First-principles data

Within r²SCAN+rVV10, CsMg₂Cd₂P₃ (R3̄m, No. 166) is found to have a mh* (harmonic average over directions) of 0.198 m0.
TiSiC₂ (R3m, No. 160) was studied in DFT (PBEsol), where its mh* (harmonic average over directions) equals 1.370 m0, its modulus of rigidity (Hill average) equals 64.45 GPa, its VRH Young's modulus equals 173.6 GPa, its single-crystal elastic constant C11 equals 348.7 GPa and its single-crystal elastic constant C12 equals 112.8 GPa.
SnTaAsO₆ (P312, No. 149) was studied in DFT (PBEsol), where its mh* (harmonic average over directions) equals 1.381 m0.
Within DFT (PBEsol), K₂GeClBr₃ (Immm, No. 71) is found to have a mh* (harmonic average over directions) of 0.138 m0.
SrMgPO₄F (C2/c, No. 15) was studied in hybrid DFT (HSE06) (remark: doubtful), where its mh* (harmonic average over directions) equals 2.647 m0.
Within vdW-DF-C09, NaAlPo₂ (I4/mcm, No. 140) (remark: doubtful) is found to have a mh* (harmonic average over directions) of 0.372 m0.
AlSiTe (R3̄m, No. 166) was studied in HLE17, where its mh* (harmonic average over directions) equals 0.434 m0.
MgCdCa₂O₄ (R3m, No. 160) was studied in DFT (PBEsol), where its mh* (harmonic average over directions) equals 1.067 m0.
RbFeF₆ (R3̄m, No. 166) was studied in DFT (r2SCAN), where its mh* (harmonic average over directions) equals 4.263 m0 and its largest local magnetic moment (spin contribution) equals 2.407 μ_B.
Within DFT (LDA), ScBi₂AsSe₄Te₂ (Cm, No. 8) (remark: doubtful) is found to have a mh* (harmonic average over directions) of 0.439 m0.
TlSnGaF6 (P3) was studied in r²SCAN+rVV10, where its mh* (harmonic average over directions) equals 2.150 m0.
Gd₃Sc₃TeO₁₂ (R3, No. 146) was studied in HISS, where its mh* (harmonic average over directions) equals 1.934 m0, its largest local magnetic moment (spin contribution) equals 6.908 μ_B and its formation energy referenced to the R3̄ phases of Gd₆TeO₁₂ and Sc₆TeO₁₂ equals 27.76 meV/atom.
Ba₆ZrSe₂S₆ (Fm3̄m, No. 225) was studied in DFT (r2SCAN) (remark: doubtful), where its mh* (harmonic average over directions) equals 0.873 m0.
Within vdW-DF2, ordered MgS₀.₆Se₀.₄ (Cm, No. 8) (remark: doubtful) is found to have a mh* (harmonic average over directions) of 1.022 m0.
Within DFT (PBEsol), KBeP (P6̄m2, No. 187) (remark: doubtful) is found to have a mh* (harmonic average over directions) of 0.448 m0.
Within DFT (r2SCAN), CsScS₂ (R3̄m, No. 166) is found to have a mh* (harmonic average over directions) of 0.543 m0.
K4BeBi2 (R-3m) was studied in DFT (PBEsol) (remark: doubtful), where its mh* (harmonic average over directions) equals 1.463 m0.
Within r²SCAN+D3(BJ), MgAgGaSe₂S (P1, No. 1) is found to have a mh* (harmonic average over directions) of 0.975 m0 and a formation energy referenced to the Cm phases of MgAgGaSe₃ and MgAgGaS₃ of -4.738 meV/atom.
Within DFT (PBEsol), Ca₂MgO₃ (P3̄m1, No. 164) is found to have a mh* (harmonic average over directions) of 0.892 m0, a modulus of rigidity (Hill average) of 80.92 GPa, a VRH Young's modulus of 199.9 GPa, a single-crystal elastic constant C11 of 225.9 GPa and a single-crystal elastic constant C12 of 79.40 GPa.
Within PBEsol+D4, Na₂Li₄PSb (Pmm2, No. 25) (remark: doubtful: it relaxed to a cell whose proportions differ from the given one's by over 8%) is found to have a mh* (harmonic average over directions) of 0.368 m0, a modulus of rigidity (Hill average) of 12.06 GPa, a VRH Young's modulus of 29.54 GPa, a Poisson's ratio (Voigt–Reuss–Hill average) of 0.224 and an isotropic aggregate VP of 3.755 km s⁻¹.
In₃BiTa₄O₁₆ (P1, No. 1) was studied in r²SCAN+D3(BJ)-ATM (remark: doubtful), where its mh* (harmonic average over directions) equals 3.692 m0.
ScAl₃O₆ (P6̄m2, No. 187) was studied in DFT (PBEsol), where its mh* (harmonic average over directions) equals 0.823 m0, its modulus of rigidity (Hill average) equals 61.68 GPa, its VRH Young's modulus equals 167.7 GPa, its single-crystal elastic constant C11 equals 299.3 GPa and its single-crystal elastic constant C12 equals 246.5 GPa.
Within DFT (r2SCAN), SnGeSi₄ (P3m1, No. 156) is found to have a mh* (harmonic average over directions) of 0.171 m0.
AuTaF₆ (P4₂/mcm, No. 132) was studied in DFT (PBEsol) (remark: doubtful), where its mh* (harmonic average over directions) equals 2.188 m0.